tetragonal NbZr₄SiB₂ (I4/mcm) by r2SCAN meta-GGA => site magnetic moment (max.) 0.12 μB, μ_0M_s 0.08 T, magnitude of the spin polarisation of the Fermi-level density of states 14 %, min(E_non-FM) − E_FM 2 meV per magnetic atom
tetragonal indium monochloride (P4/nmm) by r2SCAN+rVV10 => calculated density 4.39 g cm⁻³, cohesion energy 2.96 eV per atom [lab value: InCl (P213): cohesive energy = 2.95 eV per atom; InCl (phase not stated): density = 4.19 g/cm³ (cubic)]
CuCo4O5 (P-1) by r2SCAN+U => magnetic moment per atom 0.00 μ_B/atom
Pb2InBr5 (I4/mcm) by GGA-PBE => calculated density 5.80 g cm⁻³, energy above the lowest-energy combination of other phases 22 meV per atom, cohesion energy 2.74 eV per atom